Simulation summary

## orthorhombic Li₂Sr₂AsP (space group Pmc2₁, #26)
PBEsol results
hole mass (harmonic mean over directions): 0.335 m_e
shear modulus (Hill average): 31.07 GPa
Young's modulus (Hill average): 75.30 GPa
highest zone-centre vibration of the computed cell: 373.3 cm⁻¹
energy of mixing from LiSrAs and LiSrP in the Pnma structure: 3.053 meV/atom
Poisson's ratio (Hill average): 0.212

## trigonal PtSeTe (space group P3m1, #156), point defect Se_Pt (q = 0) (site 2 of 5), 45-atom cell
r²SCAN+D3(BJ) results
mean outward shift of the defect site's first shell of neighbours: 0.167 Å
largest shift of a host atom: 0.230 Å

## orthorhombic SrCo₂GeN (space group Cmcm, #63), point defect V_Co (q = 0), 30-atom cell
r²SCAN+rVV10 results
remark: doubtful: the cells may be in different spin or electronic states, so their differences needn't come from the stated change
density of states within about 0.4 eV of the Fermi level: 0.475 states/eV per atom
spin polarisation near the Fermi level: 3.13 %
net spin moment of the cell: 1.845 μB
largest spin moment on one atom: 1.292 μB

## cubic IrCoGe₂ (space group Fm3̄m, #225)
optB86b-vdW+SOC results
calculated band gap: 0.0 eV

## hexagonal Ti₄RuAlN₂ (space group P6̄m2, #187), point defect Sb_Ru, 1 in 4
HSE06 results
density of states within about 0.4 eV of the Fermi level: 0.357 states/eV per atom

## AgCd2AlS4 (space group I-42m), Ge substituting for Al, 1 in 4
LDA results
remark: doubtful: it includes the strain energy of another functional's geometry
substitution energy: 3.0 eV

## monoclinic Fe₆AlGa₂B₆ (space group C2/m, #12)
r2SCAN results
calculated band gap: 0.0 eV

## rhombohedral PtPdNi₂ (space group R3m, #160)
PBEsol results
net magnetic moment: 0.5 μB per atom

## (110)-oriented tetragonal Sc₄TiN₅ surface (space group I4/mmm, #139), 6.6 Å film
r2SCAN results
work function: 2.5 eV

## (112̄0)-oriented C40 NbSi₂ surface, 4.0 Å film
r2SCAN results
density of states within about 0.2 eV of the Fermi level: 0.549 states/eV per atom

## ScInS3 (space group P21/m)
r²SCAN+rVV10 results
volume: 24 Å³ per atom

## InSbGeTe₄, point defect Cd_In in a sheet, 1 in 4
HSE06 results
remark: doubtful
work function: 5.2 eV

## Y4Sb3Bi (space group Pm-3m)
PBEsol results
volume: 29 Å³ per atom

## rhombohedral LaOH (space group R3̄m, #166)
DD-r²SCANH results
calculated widest gap near the Fermi level: 4.954 eV
calculated gap between filled and empty levels: 4.954 eV

## (101)-oriented tetragonal Ti₂Ge surface (space group P4/nmm, #129), 9.7 Å film
r2SCAN results
density of states within about 0.2 eV of the Fermi level: 1.161 states/eV per atom

## B1 CrN, point defect Ta_Cr, 1 in 16
r2SCAN results
remark: not the ground state; doubtful
net spin moment of the cell: 43.79 μB

## hexagonal La₂PdNiSb₂ (space group P6̄m2, #187)
PET-OMat-S (machine-learned potential) results
elastic constant C44: 34.76 GPa
Poisson's ratio (Hill average): 0.333
longitudinal speed of sound in a polycrystal: 3.895 km/s
transverse speed of sound in a polycrystal: 1.947 km/s
elastic Debye temperature: 223.1 K

## rhombohedral Ti₂S₃ (space group R3̄, #148), point defect Sn_Ti (site 2 of 3), 1 in 12
OFR2 results
density of states within about 0.4 eV of the Fermi level: 0.612 states/eV per atom

## hexagonal CaZnGe (space group P6₃/mmc, #194)
SevenNet-0 (machine-learned potential) results
volume: 22 Å³ per atom

## monoclinic Sn₃Ge₈Si (space group Cm, #8), point defect C_Ge (site 8 of 8), 1 in 24
HSE06 results
remark: doubtful: it includes the strain energy of another functional's geometry
substitution energy: 3.3 eV

## (100)-oriented tetragonal TaNbIn surface (space group I4mm, #107), 3.5 Å film
PBEsol results
calculated band gap: 0.0 eV

## TiTa5C3 (space group R3), neutral Ti vacancy, 36-atom cell
PBEsol results
density of states within about 0.4 eV of the Fermi level: 0.519 states/eV per atom

## Ti6N2O (space group P-31m), (10-10) surface, 13.4 Å film
r2SCAN results
mean distance to the nearest neighbour: 2.041 Å
distance between the film's outermost nuclei: 11.85 Å
shortest distance between two atoms: 1.915 Å

## rhombohedral NaLa₂NbO₆ (space group R3, #146), point defect Pb_La (site 2 of 2), 1 in 6
PBEsol results
net spin moment of the cell: 1 μB
largest spin moment on one atom: 0.135 μB